Calculated properties

activated complex through which RhCl₃ and SiH₂I₂ exchange ligands in the gas phase to form RhCl₂I and SiH₂ClI, singlet path; ωB97X-D3(BJ); breaking Rh–Cl bond length 2.37 angstrom; Rh-Cl Mayer bond order (breaking bond) 0.59; breaking Si–I bond length 2.56 angstrom; Si-I Mayer bond order (breaking bond) 0.85; bond-forming Rh···I distance 2.49 angstrom; Mayer bond order (MBO) of the Rh–I bond being formed 0.91
encounter complex for gas-phase conversion of RhCl₃ and BBr₃ into RhBrCl₂ and BBr₂Cl by ligand exchange, singlet; ωB97X-D3(BJ); length of the Rh–Cl bond that is cleaved in the reaction 2.21 angstrom; MBO of the Rh–Cl bond that breaks in the reaction 1.02; length of the B–Br bond that is cleaved in the reaction 1.91 angstrom; MBO of the B–Br bond that breaks in the reaction 1.22; Rh-Br internuclear distance for the bond formed in going from reactants to products 2.63 angstrom; Rh–Br Mayer BO (bond made in the reaction) 0.37
the transition state of the gas-phase protolysis RhCl3 + CH3C(O)OH → Rh(CH3C(O)O)Cl2 + HCl, singlet path; ωB97X-D3(BJ); breaking Rh–Cl bond length 2.45 angstrom; Rh-Cl Mayer bond order (breaking bond) 0.50; breaking H–O bond length 1.42 angstrom; H-O Mayer bond order (breaking bond) 0.22; bond-forming Rh···O distance 1.94 angstrom; Mayer bond order (MBO) of the Rh–O bond being formed 0.85